Simulation summary

compound & space group & case & theory & remark & result \\
\hline
hexagonal ScPtNiGa intermetallic & P-6m2 & (11-20) surface, film thickness 6.2 Å & DFT-r2SCAN & - & electron work function 4.22 eV \\
HfTiSe3Te & P21/m & - & DFT-r2SCAN & doubtful: the average over energy may be far from the value at the Fermi level itself, and can even change the other way & D(E) averaged from about 0.4 eV below to about 0.4 eV above EF 0.318 states/eV per atom \\
chalcopyrite-type SnZnSb₂ & - & P replacing Sb, 1/16 substitution & DFT-r2SCAN & - & average bond length at the dopant site (4 nearest neighbors) 2.509 Å; atomic volume change ΔΩ/Ω0 -2.009 % \\
hexagonal strontium cobalt germanide (SrCo₃Ge₂) & P6/mmm & As replacing Ge, 1/12 substitution & DFT-PBEsol & - & D(E) averaged from about 0.4 eV below to about 0.4 eV above EF 0.914 states/eV per atom \\
trigonal rhodium aluminum germanide (RhAl₆Ge₂) & P31m & neutral Ge vacancy, pure-element reservoirs, 54-atom supercell & DFT-PBEsol & doubtful & formation energy E_f 1.17 eV \\
Mg2Si & P4/nmm & neutral O interstitial, 24-atom cell, Mg-rich & DFT-r2SCAN & - & formation energy E_f -3.86 eV \\
orthorhombic NiAgCu₂In₈ intermetallic & C222 & Cd replacing Cu (next to 8 In and 2 Ni), 1/6 substitution & r2SCAN+rVV10 & - & substitution energy E_sub 0.49 eV \\
trigonal scandium silver selenide (ScAgSe₂) & P-3m1 & Ti replacing Sc, 1/9 substitution & DFT-r2SCAN & - & lattice parameter along the a axis 3.885 Å; unit-cell edge length c 6.624 Å; average bond length at the dopant site (6 nearest neighbors) 2.669 Å; atomic volume change ΔΩ/Ω0 -0.758 % \\